Formula & Space group & System & Method & Remark & Result \\
\hline
uncovered (010) surface of beta-phase Ga₂O₃ & - & etch step PF3(g) → F (on 2 Ga) + PF2 (on 1 Ga and 1 O), with the surface's Ga-O parted (PF3 breaking its P-F bond), 1.37 nm² supercell & HSE06-D3(BJ)//r2SCAN+rVV10 & not checked against measurements; the path starts from an adduct; the saddle covers only a later part of the step; the saddle covers only part of the step; the surface is metastable, as it has a lower form & Ea,rev 2.01 eV \\
α-quartz SiO₂(101̄0) with 7.6 vicinal silanols per nm² & - & loss peak (mostly the O-H stretch of hydrogen-bonded OH bonded to Si) in the infrared difference spectrum (after less before, reacting groups only, field normal to the surface, 20 cm-1 line width) of the step O-H* + HfCl4 → O-HfCl3* + HCl, 1.3 nm² supercell & r2SCAN+rVV10 & not checked against measurements; the product may have lower forms & integrated IR intensity of a single line as high as the loss peak, per cell 1.6 km/mol \\
vapor-phase ligand metathesis of WH₂(O)F₂ with BH₃ giving WH₃(O)F and BH₂F & - & - & PW6B95-D3(BJ)//ωB97X-D3(BJ) & not checked against measurements & reaction enthalpy ΔHr (298 K) -61.0 kJ mol⁻¹ \\
Si-O bond cleavage in Si(C₆H₅)(OH)₂-OSiH₃ by OH⁻ in water (cluster model of a low-k film or silane monolayer) & - & 3 added explicit waters, c(etchant) = 1 mol/L, along the associative path & ωB97M-V/C-PCM//B3LYP-D4 & this method missed its lab check & ΔG(separated reactants → reactant complex) at 25 °C -12.7 kJ mol⁻¹; G_rel of the 1st TS (forming Si–O bond, 25 °C, zero at separated reactants) 32.6 kJ mol⁻¹; free energy of the adduct intermediate relative to the isolated reactants at 25 °C 10.4 kJ mol⁻¹; Gibbs free energy of TS2 (Si–O bond cleavage) relative to the separated reactants at 25 °C 26.6 kJ mol⁻¹; free energy of the product complex with respect to the isolated reactants at 25 °C -15.9 kJ mol⁻¹ \\
monoclinic HfO2 & P21/c & Zr on Hf's site next to interstitial Cu, charge +2, spin 1/2, about C1 symmetry, nucleus: Zr with 7 O at 2.04 to 2.26 Å, part of the defect, 3.8 Å from the atom with the most spin & HSE & hardly checked against measurements for such a metal; the isotropic part lacks core polarization & Zr-91 spin-dipolar hyperfine constant A_dip (A∥ = A_iso + 2A_dip) -0.73 MHz \\
RuSi & Pm-3m & Ca on Ru's site & r²SCAN & not checked against measurements; may not be converged with the cell's size & solution energy of Ca relative to bulk Ca and bulk Ru 4.54 eV \\
diplatinum silicide & I4/mmm & free-standing 0.46 nm diameter [110] nanowire, 6 atoms/cell, cell formula Pt₄Si₂, 300 K, I ∥ wire axis & PBEsol + non-self-consistent spin-orbit coupling on rescaled r2SCAN geometries & not checked against measurements; partly reconstructed from the ideal cut & ballistic conductance 1.94 G₀; ballistic conductance per unit area 0.912 ×10¹⁵ S/m²; area-normalized ballistic conductance relative to bulk 1.77; fraction of bulk conductivity at the same constant scattering time 1.83 \\
dissociation of adsorbed SiH₂Cl₂ into adsorbed SiHCl₂ and adsorbed H on the Si-terminated (011) surface of IrSi (b < a < c setting) precovered with 5.1 F per nm² & - & 1.57 nm² surface supercell & optB88-vdW//rev-vdW-DF2 & the same calculation in rev-vdW-DF2 missed its lab check on clean surfaces' barriers; any barrier to entering the layer is left out & apparent activation energy relative to the gas-phase reactant -0.56 eV \\
transition state of the gas-phase oxygen transfer Ir(hfac)(CO)2 + N2O → IrO(hfac)(CO)2 + N2 & - & singlet path, step 1 of 2; hfac: hexafluoroacetylacetonate & ωB97X-D3(BJ) & - & magnitude of the imaginary vibrational frequency 719 cm^-1; q_Hirshfeld (first reactant fragment) 0.20 e \\
CH₃OH on the methylcyclopentadienyl-modified Rh(111) slab (initial MeCp surface density 1.9 per nm²) & - & 1.57 nm² surface supercell & optB88-vdW//rev-vdW-DF2 & the same calculation in rev-vdW-DF2 missed its lab check on clean surfaces; the clean surface's cell may differ in width; it binds differently on the clean surface & adsorption energy relative to that on the clean surface (positive = destabilized) 0.11 eV \\
F solute at the (112̄3)[11̄00] symmetrical tilt grain boundary in hcp Ru & - & areal solute density 1/0.83 nm⁻² & RPBE & only its sign in r2SCAN was checked against measurements & Rice-Wang ΔW_sep per solute, most favorable free-surface site on either side of the fracture (< 0 embrittling) -3.62 eV \\
cyclo[CH₂CH₂CH₂CH₂CH₂]* + * → cyclo[CH₂CH₂CH₂CH₂CH]* + H* on CoSi₂(110) (Co/Si-terminated) & - & - & optB88-vdW//rev-vdW-DF2 & not checked against measurements & surface reaction energy ΔE, each adsorbate in its own cell 0.11 eV \\
ordered Ga₀.₂₅Al₀.₇₅P & P4̄3m & substitutional vanadium on the aluminum site, ordered structure, atoms exchanged with the bulk elements & r2SCAN with HSE06 band edges & not checked against measurements & energy of defect formation with the Fermi level at the gap centre 1.19 eV; most stable charge state with the Fermi level at midgap 0.00 e \\
alpha-germanium & - & interstitial vanadium atom, at the measured lattice, charge +2, spin 3/2, about Td symmetry, nucleus: V with 10 Ge at 2.58 to 2.86 Å, part of the defect and with the most spin & DD-PBE0 on HSE06 geometries & not checked against measurements & vanadium-51 quadrupolar coupling CQ 0.00 MHz \\
subsurface nitrogen occupying an interstitial position in Mo(100) & - & 1.3 × 10¹⁴ N atoms/cm², most stable position down to a depth of 2.15 Å & rev-vdW-DF2 & this method missed its lab check on pure metals; run without spin, though it may be magnetic & reaction energy ΔE for NH₃(g) → absorbed N + 3/2 H₂(g) (ΔE < 0 exothermic) 0.38 eV \\
2D h-BN (one layer) & - & reaction H2O → OH* + H* (dissociative adsorption), 1.35 nm² surface cell & rev-vdW-DF2//r2SCAN+rVV10 & not checked against measurements & reactant Ead (negative for exothermic adsorption) -0.14 eV; energy change on forming the product from the separated reactants 1.06 eV \\
an O vacancy with added S near the interface of amorphous SiO2 on amorphous InGaZnO4 & - & 0.7 Å into the amorphous InGaZnO4 from interface 2 & HSE & one site in one model; not checked against measurements & dissociation energy for release of a free S atom, defect charge q = +1 in both initial and final states 2.80 eV; dissociation energy for release of a free S atom, defect charge q = 0 in both initial and final states 4.63 eV \\
the reaction Ni(PF3)4* → Ni(PF3)3* + PF3* on Al/Ni-terminated NiAl(110) & - & - & harmonic transition-state theory on rev-vdW-DF2 & this method missed its lab check on barriers & log10 of the fraction of gas-phase collisions with the surface that lead to reaction at 300 °C -11.0 \\
ordered Hf₀.₅Zr₀.₅O₂ & Pc & titanium-aluminum pair (Ti(Hf)–Al(Hf)), polar orthorhombic phase, Hf and Zr in alternate (001) planes, charge 0, spin 1/2, about C1 symmetry, nucleus: O with 1 Al at 1.87 Å, 1 Zr at 2.25 Å and 1 Ti at 2.71 Å, with the most spin & HSE & a lower, rearranged state exists & smallest-magnitude principal value of the ¹⁷O hyperfine tensor 65.0 MHz; ¹⁷O A-tensor eigenvalue of intermediate magnitude 65.7 MHz; largest-magnitude principal value of the ¹⁷O hyperfine tensor -275 MHz; core-polarization contribution to the ¹⁷O isotropic hyperfine coupling constant 97.8 MHz \\
amorphous HfO₂ layer between (110)-oriented tungsten electrodes with an additional 6.2 oxygen atoms per square nanometre & - & W atom (bonded to 2 O at 2.20 to 2.35 Å, 9 W at 2.66 to 3.27 Å and 1 Al at 2.70 Å; bonded to the added Al; in the electrode's outer plane) at Al on W's site (in the electrode's outer plane) in a stack & r2SCAN ΔSCF & atoms' shifts narrowly missed their lab check; one small model of the interface; the stack has a lower, rebuilt form & Fermi-level-referenced W 4f7/2 binding energy (calibrated with one measured line) 30.99 eV; W 4f core-level shift (CLS) referenced to the mean binding energy within the electrode in the absence of the defect -0.08 eV \\
the aqueous cleavage of the Si-O bond of SiF3-OGa(OH)2(H2O) (a cluster model of a silicate of Ga) by HF & - & 3 further explicit waters, etchant at 1 mol/L, an alternative to the lowest path found, associative path & ωB97M-V/C-PCM//B3LYP-D4 & this method missed its lab check; the metal has fewer neighbors than in many solids, so may react far more easily than its film; the metal may hold too few waters; forms with a further bridge, which can be much lower, were left out & largest free energy barrier at 25 °C measured from the reactants or any preceding minimum 40.7 kJ mol⁻¹ \\
Al₃O₃N in the amorphous state & - & one Kr atom, guest in the most stable position of one cell, its centre 1.56 Å from the nearest atom of the empty glass, nearest guest–host pair Kr–O at 2.78 Å & rev-vdW-DF2 on r2SCAN+rVV10 geometries & not checked against measurements; a learned potential made the glass; bonds of the glass change & dissolution energy (referenced to the free gas, negative if favorable) 2.27 eV \\
(111)-oriented silicon in which every top surface atom carries one H atom & - & etch step (*Si)3Si• + IF5(g) → (*Si)3SiF + IF4(g) (the dangling bond taking F from IF5), 1.15 nm² supercell & r2SCAN+rVV10 & its k-points omit Γ, so the gap may be too wide & pre-reaction highest occupied energy level of the slab with respect to vacuum -5.06 eV; pre-reaction lowest unoccupied energy level of the slab with respect to vacuum -3.96 eV; E_HOMO of the reacted slab (E_vac = 0, any gas product removed) -5.25 eV \\
(110)-oriented α-PdCl₂ & - & reaction Pd* + en(g) → Pd(en)* (en = ethylenediamine) at a top Pd atom (originally bonded to 4 Cl), surface unit cell of 1.55 nm² & HSE06-D3(BJ)//r2SCAN+rVV10 & not checked against measurements & reaction energy for uptake of the ligand -1.39 eV \\